First-principles data

PBEsol gives a neutral Se interstitial in MnSe (I-4m2) (32-atom cell) a theoretical gap between filled and empty levels of 0.000 eV.

PBEsol gives P substituting for S in Pb2CdS2Se (I4/mmm) (25% P) a theoretical gap between filled and empty levels of 0.000 eV.

r2SCAN predicts that Sr3Bi2 (R-3) has a theoretical gap between filled and empty levels of 0.056 eV.

HSE06 predicts that In4Al3As4Sb3 (Cm, no. 8) has a theoretical gap between filled and empty levels of 0.178 eV.

r2SCAN gives Ga substituting for Ge (GaGe) in GeTe2 (I-4, no. 82) (1 out of 10) a theoretical gap between filled and empty levels of 0.000 eV.

HSE06 gives In substituting for Ge in Sn2GeSi2 (C2/m) (1 in 6) (remark: doubtful: the cell isn't fully relaxed) a theoretical gap between filled and empty levels of 0.000 eV.

TASK gives a neutral In vacancy defect (VIn) in MgInBi (F-43m, no. 216) (24 atoms/cell) a theoretical gap between filled and empty levels of 0.000 eV.

r2SCAN predicts that Mo substituting for Al (MoAl) in chalcopyrite AgAlS2 (1 out of 10) has a theoretical gap between filled and empty levels of 0.676 eV.

HSE06 gives Cl substituting for Te (ClTe) (site 3 of 4) in Cd5ZnTe6 (R3, no. 146) (1 out of 12) a theoretical gap between filled and empty levels of 0.000 eV.

r2SCAN predicts that As substituting for S (AsS) (next to 3 Sc and 3 Y) in YSc3C2S2 (P3m1, no. 156) (dopant: As, 12.5%) has a theoretical gap between filled and empty levels of 0.000 eV.

LDA gives Au substituting for W (AuW) in WO3 (P-42_1m, no. 113) (dopant: Au, 25%) (remark: doubtful: the moment doesn't fit the electron count, so bands are partly filled on this k-mesh) a theoretical gap between filled and empty levels of 0.000 eV.

LDA gives a neutral Mn vacancy in MnO2 (Fd-3m) (24-atom cell) (remark: not the ground state) a theoretical gap between filled and empty levels of 0.000 eV.